r²SCAN+U predicts that BiNiO3 (bismuth nickelate) [No. 148] has an elastic constant (C15) of 10.1 GPa.
r2SCAN gives Zr2SbAs [No. 194] an elastic constant (C11) of 166 GPa, an elastic constant (C12) of 75.8 GPa, an elastic constant (C13) of 88.5 GPa, an elastic constant (C33) of 186 GPa and an elastic constant (C44) of 107 GPa.